ωB97X-D3(BJ) predicts that gaseous BH(iPr)2 (name: diisopropylborane) has a center–ligand internuclear distance R(B–H) of 1.210 Å, a center–ligand internuclear distance R(B–C) of 1.570 Å, a C–B–C valence angle of 122 deg and a C-B-H bond angle of 119 deg.